DFT results

Ir₂CaGe₂ (I4/mmm, No. 139); r2SCAN; total magnetic moment per atom: 0.00 μB per atom
ZnK₂Si₂O₆ (C222₁, No. 20); r2SCAN; total magnetic moment per atom: 0.00 μB per atom
Ir₂MgCa₂ (Immm, No. 71); r2SCAN (remark: the magnetic order is undecided); total magnetic moment per atom: 0.11 μB per atom
ZnErAsO (P4/nmm, No. 129); r2SCAN (remark: 4f moments left out); total magnetic moment per atom: 0.00 μB per atom
V₅Ge₃ (P6₃/mcm, No. 193); r2SCAN+rVV10 (remark: the magnetic order is undecided); total magnetic moment per atom: 0.19 μB per atom
Ga₄InSb₅ (Imm2, No. 44); r2SCAN; total magnetic moment per atom: 0.00 μB per atom
Zr₂HfO (Pnna, No. 52); r2SCAN; total magnetic moment per atom: 0.00 μB per atom
BaLa2Sc2O7 (P42/mnm); r2SCAN; total magnetic moment per atom: 0.00 μB per atom
ZrTa3N6 (P21/m); r2SCAN; total magnetic moment per atom: 0.00 μB per atom
SnAsSe (Pnna); HSE06+D3; total magnetic moment per atom: 0.00 μB per atom
PaPb3 (Pm-3m); PBEsol; total magnetic moment per atom: 0.00 μB per atom
TaMnCu₆Se₈ (F4̄3m, No. 216); r2SCAN; total magnetic moment per atom: 0.00 μB per atom
Fe7Ni2 (Fmmm); r2SCAN; total magnetic moment per atom: 2.32 μB per atom
ScAsO₃ (Pnma, No. 62); HSE06; total magnetic moment per atom: 0.00 μB per atom
GaPd₂Dy₂ (Immm, No. 71); r2SCAN (remark: 4f moments left out); total magnetic moment per atom: 0.00 μB per atom
In₂ScS₄ (R3̄m, No. 166); r2SCAN+rVV10; total magnetic moment per atom: 0.00 μB per atom
Dy2(CN2)3 (C2/m); r2SCAN+rVV10 (remark: 4f moments left out); total magnetic moment per atom: 0.00 μB per atom
RhAlNa₂O₄ (C2/m, No. 12); r2SCAN; total magnetic moment per atom: 0.00 μB per atom
CuBaSiTe₃ (Pc, No. 7); r2SCAN+rVV10; total magnetic moment per atom: 0.00 μB per atom
TaGdSi (I4/mmm, No. 139); r2SCAN; total magnetic moment per atom: 0.00 μB per atom
NiLiSbO₄ (Imma, No. 74); r2SCAN+U; total magnetic moment per atom: 0.00 μB per atom
PbPrNa (Pnma, No. 62); r2SCAN (remark: 4f moments left out); total magnetic moment per atom: 0.00 μB per atom
CeMn4Al8 (I4/mmm); r2SCAN; total magnetic moment per atom: 0.00 μB per atom
MoMgF₆ (R3̄, No. 148); r2SCAN (remark: the magnetic order is undecided); total magnetic moment per atom: 0.25 μB per atom
Y₆C₃Te₂ (C2/m, No. 12); r2SCAN+rVV10 (remark: the magnetic order is undecided); total magnetic moment per atom: 0.11 μB per atom
Sn₂CuSr (Cmcm, No. 63); r2SCAN; total magnetic moment per atom: 0.00 μB per atom
Sn3W(PO4)6 (R3); r2SCAN+rVV10; total magnetic moment per atom: 0.00 μB per atom
Y₄Ba₃O₉ (R3, No. 146); r2SCAN; total magnetic moment per atom: 0.00 μB per atom
Y₂RaO₂ (I4/mmm, No. 139); r2SCAN+rVV10; total magnetic moment per atom: 0.00 μB per atom
τ-Co₂₃B₆; r2SCAN; total magnetic moment per atom: 1.19 μB per atom
Fe3Pt4Ag (P4/mmm); r2SCAN; total magnetic moment per atom: 1.38 μB per atom
Ti8Al4C3O (P-3m1); r2SCAN; total magnetic moment per atom: 0.00 μB per atom